Computed values

SiH2CH3 on Ni/Si-terminated NiSi(111) with 7.8 preadsorbed Ni atoms/nm² (1.16 nm² cell) was studied in optB88-vdW//rev-vdW-DF2 (remark: the same calculation in rev-vdW-DF2 missed its lab check on clean surfaces; a bond is so stretched that an adsorbate may be little more than its pieces; an adsorbed state may be short-lived), where its formation energy (against CH4(g), SiH4(g) and H2(g)) equals -1.43 eV and its change in adsorption energy from the clean surface (positive if weaker) equals -0.68 eV.